Calculated properties

cubic PaB12 in Fm-3m, gap: HSE06 | Meep, on r2SCAN | reticle-induced offset in best focus between two pitches 10.7 nm | dense-line contrast of the mask 99.6 %
tetragonal BaOs2As2 in I4/mmm, gap: HSE06 | Meep, on r2SCAN | reticle-induced offset in best focus between two pitches 5.8 nm | dense-line contrast of the mask 98.0 %
Hg3In6P5S4 in I-4m2, gap: HSE06 | Meep, on PBEsol | reticle-induced offset in best focus between two pitches 9.0 nm | dense-line contrast of the mask 94.0 %
MnCoSn in Cmcm, gap: HSE06 | Meep, on r2SCAN | reticle-induced offset in best focus between two pitches 8.5 nm | dense-line contrast of the mask 93.5 %
HgIn4P5 in I-4, gap: HSE06 | an index that was given by hand (remark: with an index that was given by hand) | reticle-induced offset in best focus between two pitches 15.3 nm | thickness for OD 3 at 193 nm 46 nm | dense-line contrast of the mask 91.8 % | refractive index n of the film at 193 nm 0.79 | film extinction coefficient at 193 nm 2.47
Co4PtGa5 in P4/m, gap: HSE06 | Meep, on r2SCAN | reticle-induced offset in best focus between two pitches 5.0 nm | dense-line contrast of the mask 94.9 %
tetragonal ordered In0.8Ga0.2N in P42/mnm, gap: HSE06 | Meep, on r2SCAN+rVV10 with the gap of HSE06 | reticle-induced offset in best focus between two pitches 10.2 nm | dense-line contrast of the mask 100 %
Hg2TaNbS4 in Pm, gap: HSE06 | Meep, on r2SCAN+rVV10 | reticle-induced offset in best focus between two pitches 5.8 nm | dense-line contrast of the mask 96.2 %
tetragonal Ta4WPd3Se in P4/nmm, gap: HSE06 | Meep, on r2SCAN | reticle-induced offset in best focus between two pitches 8.8 nm | dense-line contrast of the mask 92.5 %
AlTa4S8 in F-43m, gap: HSE06 | an index that was given by hand (remark: with an index that was given by hand) | reticle-induced offset in best focus between two pitches 5.1 nm | thickness for OD 3 at 193 nm 38 nm | dense-line contrast of the mask 96.6 % | refractive index n of the film at 193 nm 2.99 | film extinction coefficient at 193 nm 2.60
YTh2Sn2S3 in I4/mmm, gap: HSE06 | an index that was given by hand (remark: with an index that was given by hand) | reticle-induced offset in best focus between two pitches 5.8 nm | thickness for OD 3 at 193 nm 56 nm | dense-line contrast of the mask 96.7 % | refractive index n of the film at 193 nm 1.95 | film extinction coefficient at 193 nm 1.90
tetragonal IrPdIn2 in P4/mmm, gap: HSE06 | Meep, on r2SCAN | reticle-induced offset in best focus between two pitches 6.4 nm | dense-line contrast of the mask 95.2 %